compound & symmetry & system & functional & remark & result \\
\hline
low-cristobalite SiO$_2$(101) (single-silanol coverage: 4.9 nm⁻²) & - & band of the Si-O stretch of OH bonded to Hf and Si (mixed with the Hf-O stretch of O bonded to Hf and La; one mode per cell) at the reacting site after the step La-O-H* + HfCl4 → La-O-HfCl3* + HCl (earlier: LaCp3 binds at O-H and loses Cp as CpH, then H2O replaces the grafted group's Cp with OH, releasing CpH (twice)), 1.6 nm² supercell & r2SCAN+rVV10 & such values missed their lab check in r2SCAN+rVV10; the product may have lower forms & harmonic wavenumber 832 cm-1 \\
Rh & Fm-3m & step along [001] on the (110) surface, unreconstructed, one layer high, from the vicinal (210) surface with terraces 4.0 Å wide & r2SCAN+rVV10 on rescaled PBEsol geometries & run without spin, though a magnetic state lies lower; rough, as it depends on the slab's thickness; such dipoles came out smaller than the few measured ones & step dipole moment per period (positive if it lowers the work function) -0.016 D \\
Si & - & fluorine interstitial complexed with the oxygen interstitial, M$_{tot}$ = 0 μ_B at q = +1, M$_{tot}$ = 1 μ_B at q = 0 & hybrid DFT (HSE06) & one charge is never the lowest (negative U); such barriers missed their lab check, and real ones can be far lower & classical capture barrier from the configuration-coordinate curves (hole capture at charge 0) 0.41 eV \\
tetragonal rutile O$_2$Sn & - & nickel on the tin site, charge +1, spin 1/2, about C2v symmetry, nucleus: O with 1 Ni at 1.91 Å and 2 Sn at 2.09 to 2.11 Å, 2.66 Å from the atom with the most spin, mean of 4 alike & PBEsol on HSE06 geometries & - & isotropic ¹⁷O hyperfine coupling a -1.41 MHz; axial ¹⁷O hyperfine coupling b (A∥ = a + 2b) -6.78 MHz; quadrupole coupling eQVzz/h of ¹⁷O 8.22 MHz; net spin on the atom (in its Voronoi cell) 0.041 electrons \\
amorphous sp²-bonded BN & - & reaction B-N + HCl → B-Cl + H-N of one molecule with one B-N bond, at one 1.44 Å bond picked as typical, with the attacked B bonded to 3 N, and the leaving N to 3 B at angles of 110° and 119° to the bond & PBE0-D3(BJ) on r2SCAN+rVV10 geometries & the same calculation in r2SCAN+rVV10 missed its lab check on reaction energies; the glass is a bond-switching model & reaction energy (from the free gas and the empty glass, negative if favourable) 1.02 eV \\
thermal ALD of NiSi on Ni/Si-terminated NiSi(010) (axes b < a < c) from Ni(CH2CHCH2)Cp, then SiHCl3, then H2 & - & doses: 10 Pa for 2 s then 100 Pa for 10 s then 100 Pa for 10 s, with 5 s purges & a mean-field microkinetic model on RPBE//rev-vdW-DF2 (worse than guessing on published processes) & this model missed its lab check; growth from the precursor alone may be false; the precursor already loosens a ligand as it lands; the model has no sink for the precursor's carbon, so any that stays limits growth; some by-products' volatility is assumed; saturation is unsure, as dense layers rebuild the surface; self-limited growth, off the film's composition & net Ni growth per cycle (300 °C) 3.4 atoms/nm²; net Si growth per cycle (300 °C) 0.0063 atoms/nm² \\
gas-phase reaction Ru(cyclo[CHCHCHCHN])(EtCp) + SiH(OSiH3)3 → RuH(cyclo[CHCHCHCHN]) + Si(OSiH3)3(cyclo[C(CH2CH3)CHCHCHCH]) & - & second reactant: a molecular model of a hydride; surface modeled: silica & transition-state theory with Eckart tunneling on PBE0-D3(BJ)//ωB97X-D3(BJ) & not checked against measurements; in ωB97M-V at 300 °C it's limited by the products' separation, so only an upper bound & log10 of the rate constant in cm³ molecule⁻¹ s⁻¹ (100 °C, high-pressure limit) -55.5; log10 of the rate constant in cm³ molecule⁻¹ s⁻¹ (200 °C, high-pressure limit) -45.6; log10 of the rate constant in cm³ molecule⁻¹ s⁻¹ (300 °C, high-pressure limit) -39.1; log10 of the rate constant in cm³ molecule⁻¹ s⁻¹ (400 °C, high-pressure limit) -34.6 \\
β-N$_4$Si$_3$ & - & phosphorus on the silicon site complexed with titanium on the silicon site, charge -2, spin 1/2, about C1 symmetry, nucleus: Si with 4 N at 1.69 to 1.76 Å, 3.02 Å from the atom with the most spin & PBEsol on HSE06 geometries & the isotropic part lacks core polarization & isotropic ²⁹Si hyperfine coupling a -22.2 MHz; axial ²⁹Si hyperfine coupling b (A∥ = a + 2b) -1.69 MHz \\
monoclinic HfO2 & P21/c & Be on Hf's site, charge 0, atom: O with 1 O at 1.49 Å and 1 Hf at 2.13 Å, 1.9 Å from the defect & HSE06 ΔSCF on r2SCAN geometries & such values missed their lab check; metastable, as the same atoms form a lower defect & core-level O 1s binding-energy shift (relative to the same site in the perfect crystal) 1.63 eV; core-level O 1s binding-energy shift (relative to the mean over O's sites in the perfect crystal) 1.37 eV \\
non-crystalline In-Ga oxide of metal composition In:Ga = 3:1 & - & O atom (bonded to 3 In and 1 Ga; 3.54 Å from the defect) at interstitial H (charge -1; as a hydroxyl; nearest metals In at 2.5 Å, In at 2.5 Å, In at 2.8 Å, In at 3.0 Å and In at 3.3 Å) & LAK on r2SCAN geometries & such values missed their lab check; a learned potential made the glass; it may ionize in a larger cell; metals trap two of the electrons, and in HSE06 such forms are almost never as stable as charge +1; includes a lasting rearrangement of the glass & quadrupole coupling C_Q of ¹⁷O 2.06 MHz \\
amorphous HfO$_2$ film on amorphous Al$_2$O$_3$ & - & O atom (bonded to 3 Al at 1.77 to 1.83 Å; 2.3 Å from the defect's centre; 3.7 Å into the amorphous Al2O3 from the interface) at an O vacancy (charge 0; 3.1 Å into the amorphous Al2O3 from the interface) in a stack & HSE06 ΔSCF & atoms' shifts narrowly missed their lab check; one small model of the interface & core-level O 1s binding-energy shift (relative to the mean line inside the amorphous Al2O3 without the defect) 0.15 eV \\
amorphous In-Zn oxide (In:Zn = 1:3) & - & H atom (of a hydroxyl; nearest O at 0.968 and 2.61 Å; its O has Zn at 1.99 Å (which has 4 O), In at 2.35 Å (6 O), Zn at 2.42 Å (5 O)) at interstitial H (charge -1; as a hydroxyl; nearest metals Zn at 2.4 Å, Zn at 2.7 Å, Zn at 2.7 Å, In at 2.8 Å and In at 2.9 Å) & DFT (r2SCAN) & such values missed their lab check, which had only other elements; a learned potential made the glass; it may ionize in a larger cell; metals trap two of the electrons, and in HSE06 such forms are almost never as stable as charge +1; includes a lasting rearrangement of the glass & quadrupole coupling C_Q of ²H 0.301 MHz; field-gradient asymmetry η 0.03 \\